## Mn6Si2B (space group P-62m)
r²SCAN results
dν/dP of the highest-wavenumber mode: 5.8 cm-1/GPa
γi of the highest-frequency mode: 1.34
minimum Grüneisen coefficient of vibrational modes with wavenumbers of at least 50 cm-1: 0.86
B0: 138 GPa

## brannerite-type MgV2O6 (space group C2/m), electrons
HSE06+SOC results
highest power factor normalised by the relaxation time at 300 K: 25 ×10¹⁰ W/(m K² s)
highest power factor normalised by the relaxation time at 600 K: 43 ×10¹⁰ W/(m K² s)
highest power factor normalised by the relaxation time at 900 K: 52 ×10¹⁰ W/(m K² s)

## CaAg2F8 (space group I422)
r²SCAN results
silver phonon band centre: 200 cm^-1
calcium phonon band centre: 212 cm^-1
fluorine phonon band centre: 293 cm^-1

## In3AlAs4 (space group P-43m)
r²SCAN results
Eg at 300 K (r2SCAN+rVV10): 0.63 eV

## Na3TaF8 (space group #15), valence-band holes
r2SCAN+SOC results
remark: The holes are so heavy that they may hop rather than move in bands, which the calculation assumes
Seebeck coefficient at 900 K and a carrier concentration of 1e+18 cm⁻³: 850 uV/K
Seebeck coefficient at 900 K and a carrier concentration of 1e+19 cm⁻³: 652 uV/K
Seebeck coefficient at 900 K and a carrier concentration of 1e+20 cm⁻³: 454 uV/K
Seebeck coefficient at 900 K and a carrier concentration of 1e+21 cm⁻³: 254 uV/K

## Mg2Sn3O8 (space group #12)
r²SCAN results
highest polar longitudinal optical phonon frequency: 712 cm^-1

## CsZn4(BO3)3 (space group #13)
r²SCAN results
one-dimensional rms displacement of Cs atoms at 298 K: 0.128 Å
one-dimensional rms displacement of Zn atoms at 298 K: 0.097 Å
one-dimensional rms displacement of B atoms at 298 K: 0.092 Å
one-dimensional rms displacement of O atoms at 298 K: 0.112 Å

## Na6BeS4 (space group #186), at 300 K
r²SCAN results
a-axis κph within one 100 nm crystallite: 1.6 W/(m·K)
b-axis lattice thermal conductivity of a single 100 nm grain: 1.6 W/(m·K)
lattice contribution to the thermal conductivity along c within one grain of size 100 nm: 1.7 W/(m·K)

## C5A3 (Ca5Al6O14)
r²SCAN results
remark: signs depend on the cell's orientation
Pockels coefficient r51: 0.64 pm/V
Pockels coefficient r23: -0.25 pm/V
Pockels coefficient r42: 0.22 pm/V
Pockels coefficient r13: 0.18 pm/V
Pockels coefficient r33: -0.06 pm/V

## L12 TiPt3 (space group #221), at 600 K
r²SCAN results
cubic anharmonic force as a percentage of the harmonic force at classical thermal displacements: 24
percent 4-phonon contribution to τ⁻¹ of heat-carrying phonons: 15
off-diagonal contribution to lattice thermal conductivity in percent: 6

## K2V3O8 (space group P4bm)
r2SCAN+U results
mean K on-site force constant: 29 N/m
mean V on-site force constant: 723 N/m
mean O on-site force constant: 254 N/m

## ordered Mg0.25Hg0.25Cd0.5Se (space group #121), at 300 K
r2SCAN+rVV10 results
median mean free path (MFP) of heat-conducting phonons: 38 nm
median heat-carrier speed: 1.5 km/s
thermal-conductivity-weighted median phonon lifetime: 26 ps